According to DFT-HSE06, TiMoN2 (space group Pmmn) has a calculated energy band gap of 0.00 eV.
According to DFT-HSE06, Ba<sub>3</sub>P<sub>6</sub>O<sub>6</sub>N<sub>8</sub> (space group No. 147) has a calculated energy band gap of 6.03 eV.
At the DFT-r2SCAN level, BeMgTe<sub>2</sub> (space group No. 122) shows a calculated energy band gap of 2.57 eV.
At the r2SCANh level, Cu<sub>16</sub>Sr<sub>7</sub>RaSi<sub>8</sub>Se<sub>32</sub> (space group No. 23) shows a calculated energy band gap of 1.98 eV.
According to DFT-HSE06, Er<sub>2</sub>Se<sub>3</sub>O<sub>9</sub> (space group No. 2) (remark: 4f levels left out) has a calculated energy band gap of 5.48 eV.
According to DFT-HSE06, LaNb3O9 (space group C2/m) has a calculated energy band gap of 3.34 eV. Experimentally, LaNb3O9 (perovskite) has a band gap of 3.22 eV.
According to DFT-HSE06, FeSi-type AlPd has a calculated energy band gap of 0.00 eV.
At the DFT-HSE06 level, Sn<sub>5</sub>Rh<sub>3</sub>Ca<sub>2</sub> (space group No. 36) shows a calculated energy band gap of 0.00 eV.
At the DFT-HSE06 level, Zn<sub>2</sub>SiS<sub>4</sub> (space group No. 121) shows a calculated energy band gap of 3.99 eV.
According to HSEsol, TaAl<sub>16</sub>Bi<sub>7</sub>Se<sub>32</sub> (space group No. 79) has a calculated energy band gap of 1.80 eV.
At the PBE0 level, Zr<sub>15</sub>CoO<sub>32</sub> (space group No. 1) shows a calculated energy band gap of 2.81 eV.
At the DFT-HSE06 level, In<sub>2</sub>TeSe<sub>2</sub> (space group No. 166) shows a calculated energy band gap of 0.00 eV.
According to DD-RSH-CAM with spin-orbit coupling, chalcopyrite AlCuSe<sub>2</sub> has a calculated energy band gap of 2.99 eV. When it is measured, the band gap is 2.7 eV (chalcopyrite, 298 K).
At the an optimally tuned hybrid with spin-orbit coupling level, MgCu<sub>2</sub>SiTe<sub>4</sub> (space group No. 121) shows a calculated energy band gap of 1.65 eV.
According to DFT-HSE06, SrRbBO<sub>3</sub> (space group No. 194) has a calculated energy band gap of 4.84 eV.
At the DFT-PBEsol level, Nb (space group Im-3m) shows a calculated energy band gap of 0.00 eV. In the lab, it shows a band gap of 0 eV (a metal, no gap).
At the r2SCANh level, Ag<sub>8</sub>Hf<sub>3</sub>ZrP<sub>8</sub>O<sub>32</sub> (space group No. 2) shows a calculated energy band gap of 4.35 eV.
According to DFT-HSE06, Al<sub>2</sub>Sr<sub>5</sub>F<sub>16</sub> (space group No. 68) has a calculated energy band gap of 9.38 eV.
At the DD-r2SCANH with spin-orbit coupling level, CdCu<sub>2</sub>SiTeSe<sub>3</sub> (space group No. 8) shows a calculated energy band gap of 1.27 eV.
According to DFT-r2SCAN, Rh<sub>2</sub>Li<sub>2</sub>C (space group No. 123) has a calculated energy band gap of 0.00 eV.
According to r2SCAN+rVV10, Sc<sub>2</sub>YLiTe<sub>4</sub> (space group No. 139) has a calculated energy band gap of 0.00 eV.
According to DFT-HSE06, NiBe<sub>35</sub>Se<sub>36</sub> (space group No. 1) has a calculated energy band gap of 2.14 eV.
At the r2SCAN+rVV10 level, CaC<sub>2</sub>-III (space group No. 12) shows a calculated energy band gap of 2.53 eV.
According to DFT-HSE06, Sc<sub>3</sub>AsTe<sub>3</sub> (space group No. 11) has a calculated energy band gap of 0.00 eV.